Simulation summary

Within GGA-PBEsol, trigonal ZrMoN2 (space group No. 164) is found to have a unit-cell edge length a of 2.937 Å, a unit cell dimension c of 5.811 Å, a volumetric mass density of 8.231 g/cc and a mean nearest-neighbour distance of 2.207 Å. TaNb4N5 (space group Amm2) (+0.8% biaxial strain in the (010) plane) was studied in GGA-PBEsol, where its unit-cell edge length a equals 2.882 Å, its b-axis length equals 2.919 Å, its unit cell dimension c equals 25.59 Å, its volumetric mass density equals 9.604 g/cc, its mean nearest-neighbour distance equals 2.220 Å and its shortest Ta nearest-neighbour distance equals 2.214 Å. Within GGA-PBEsol, trigonal CoAg3Cu2Sn6 (space group No. 164) is found to have a unit-cell edge length a of 4.150 Å, a unit cell dimension c of 16.02 Å, a volumetric mass density of 8.492 g/cc, a mean nearest-neighbour distance of 2.639 Å, a shortest Cu nearest-neighbour distance of 2.437 Å and a largest Cu–ligand distance in the first coordination shell of 2.746 Å. Within GGA-PBE, Pb3ZrTi2O9 (space group Pmm2) is found to have a unit-cell edge length a of 3.953 Å, a b-axis length of 11.77 Å, a unit cell dimension c of 4.628 Å, a volumetric mass density of 7.344 g/cc and a mean nearest-neighbour distance of 2.024 Å.